Simulation summary

Task: estimate the RPBE//rev-vdW-DF2 result for the reaction N2H4* → NH2NH* + H* on Mo(110) precovered with 8.0 O per nm² (1.12 nm² cell) (remark: the barrier may be too high, as the path starts above the reactants' lowest state; any barrier to entering the layer is left out).
Answer: apparent activation energy relative to the gas-phase reactant 0.38 eV

Task: estimate the PBE0-D3(BJ)//ωB97X-D3(BJ) result for the reaction WCl3Br(g) + e⁻ → WCl2Br(g) + Cl⁻(g) (remark: not checked against measurements).
Answer: thermodynamic threshold energy at 0 K 0.35 eV

Task: estimate the r2SCAN-D4//ωB97X-D3(BJ) result for cleavage of the CF3O–O bond in gas-phase CF3OO (parent molecule: trifluoromethylperoxyl radical) (remark: not checked against measurements).
Answer: BDE at 0 K 2.68 eV

Task: estimate the LAK result for an O vacancy in a stack of amorphous Al2O3 between Mo(110) electrodes with 6.2 more O per nm² (5.9 Å from the electrode's outer plane at interface 2, in the amorphous Al2O3, at a site bonded to 3 Al, 8.9×10¹³ per cm²) (remark: one site in one model).
Answer: defect charge q for the Fermi level at that of the electrode 0.00 e

Q: What does r²SCAN give for an O atom (bonded to 3 In and 1 Zn; 3.43 Å from the defect) at an O vacancy holding one H (charge +1; as H on metal; the missing O was bonded to 1 In and 3 Zn; nearest metals Zn at 1.9 Å, Zn at 2.3 Å, In at 2.6 Å, Zn at 2.9 Å and Ga at 3.2 Å) in InGaZnO4 (amorphous, quench rate = 270 K/ps) (remark: not checked against measurements; a learned potential made the glass; includes a lasting rearrangement of the glass; without the cell's charged background, about 0.2 eV higher per unit of positive charge; with the core hole its sign may differ)?
A: The initial-state O 1s core-level binding energy shift relative to the O average in the defect-free film is 0.24 eV and the O 1s binding energy shift in the initial-state approximation, relative to the same atom without the defect is 0.18 eV.

Q: What does TASK give for a Si dangling bond (backed by three Si, a centre of the Pb family) near the interface of SiO2 on Si(110) (model 2) (1.2 Å into the Si from interface 1) (remark: one site in one model; the same calculation in HSE06 failed its lab check)?
A: The thermodynamic transition level ε(0/-1) relative to the Si valence band maximum is 0.81 eV.

Q: What does HSE06 on r2SCAN geometries give for an O atom (bonded to 2 Ga and 1 Zn; 3.44 Å from the defect) at an O vacancy holding one H (charge +1; as H on metal; the missing O was bonded to 2 Ga and 1 Zn; nearest metals Zn at 1.9 Å, Ga at 2.1 Å, Ga at 2.2 Å, Ga at 3.2 Å and Zn at 3.2 Å) in amorphous Ga-Zn oxide (Ga:Zn = 1:1) (remark: such values missed their lab check; a learned potential made the glass)?
A: The C_Q (e²qQ/h) of ¹⁷O is 6.22 MHz.

Task: estimate the PBE0-D3(BJ) on r2SCAN+rVV10 geometries result for one H2 molecule in a-SiO2 (normal density, bond-switching model) (lowest-energy interstitial site of one cell, centre 2.99 Å from the nearest pristine host atom, shortest contact with the host H···O 2.64 Å) (remark: not checked against measurements; the glass is a bond-switching model).
Answer: gas insertion energy E_ins (w.r.t. the free gas, negative for binding) -0.15 eV

Task: estimate the transition-state theory on optB88-vdW//r2SCAN+rVV10 result for the reaction Hf(NEtMe)4 → Hf(NEtMe)3* + NEtMe* (Hf(NEtMe)4 = tetrakis(ethylmethylamido)hafnium) at a full inhibitor layer of butanal (bound by butanal → C4H7O* + ½ H2; 3.8 per nm²) on clean (0001) surface of ruthenium (in-plane cell area 1.57 nm², pressure of the gas 10 Pa) (remark: not checked against measurements; from a constrained structure, not a true saddle; the inhibitors move aside, over an unknown barrier; with estimated vibrations).
Answer: base-10 logarithm of the unimolecular rate constant from the adsorbed state in s⁻¹ at 250 °C -14.2

Task: estimate the DD-PBE0 + transition-state theory with r2SCAN prefactors result for oxygen vacancy (V_O) in amorphous indium gallium zinc oxide with In:Ga:Zn = 3:1:1 (168-atom model no. 1) (remark: a learned potential made the glass; not checked against measurements).
Answer: log₁₀(D / cm² s⁻¹) in charge state +2 at 100 °C -20.6, log₁₀(D / cm² s⁻¹) in charge state +2 at 200 °C -16.2, log₁₀(D / cm² s⁻¹) in charge state +2 at 300 °C -13.4 and log₁₀(D / cm² s⁻¹) in charge state +2 at 400 °C -11.5

Q: What does r2SCAN+rVV10 give for a free-standing (-101) slab of monoclinic (P21/c) Hf0.5Zr0.5O2 with 8 cation layers (alternate-plane Hf/Zr ordering, ε_biaxial = +1.5%, bare surfaces) (remark: not checked against measurements)?
A: The surface energy (mean of both faces, relative to the equally strained crystal) is 1.65 J/m2, the total energy minus that of the strain-free bulk P21/c structure is 483.2 meV per cation, the E_rel of the parent bulk at equal strain (ref. unstrained bulk m-phase, P21/c) is 18.2 meV per cation and the absolute vacuum-level difference between the two surfaces is 0.00 eV.

Q: What does a collision-limit estimate on r2SCAN-D4//PBE0-D3(BJ) with Lindemann falloff give for the gas-phase reaction SiH3I → SiH2I + H (remark: not checked against measurements)?
A: The upper-limit log10 k (k in s⁻¹) at 300 °C with 100 Pa of N2 as bath gas is -18.3.

Task: estimate the r²SCAN result for the (Sn_Ga–V_N) defect complex in α-GaN (q = 0) (remark: such values missed their lab check, which had only other elements).
Answer: Ga 2p binding energy shift relative to defect-free bulk in the initial-state approximation (single atom 5.5 Å from the defect centre) -0.12 eV

Q: What does ωB97M-V/C-PCM//B3LYP-D4 with no outer waters and a literature proton hydration energy give for [Fe(C2H3O2)(H2O)5]2+ = [Fe(C2H3O2)(OH)(H2O)4]+ + H+ (aqueous) (ligand, in any protonation state: acetate) (remark: the same calculation in ωB97M-V/SMD missed its lab check)?
A: The acid ionization constant (pK_a) at 25 °C is -8.1.

Q: What does HSE06 on r2SCAN geometries give for an O atom (bonded to 1 In, 2 Ga and 1 Zn at 1.89 to 2.14 Å) in amorphous 3:1:2 indium-gallium-zinc oxide (no defects, quench #6) (remark: such values missed their lab check; a learned potential made the glass)?
A: The C_Q (e²qQ/h) of ¹⁷O is -2.18 MHz.

Task: estimate the GGA-PBEsol result for interstitial Al in Al3Ni (Pnma) (remark: the same calculation in r2SCAN missed its lab check on diffusion in compounds; its lowest form is Al on Ni's site plus Ni interstitial).
Answer: migration barrier along the a axis 0.72 eV, total activation enthalpy of diffusion along [100], ΔHf + ΔHm, at stoichiometry and 300 °C 2.73 eV, migration energy along a, referenced to the lowest-energy metastable state on the migration path 0.32 eV, migration energy along the b axis 0.49 eV, Qb (formation plus migration), stoichiometric composition at 300 °C 2.50 eV and Em (∥ b) from the lowest metastable minimum on the path 0.08 eV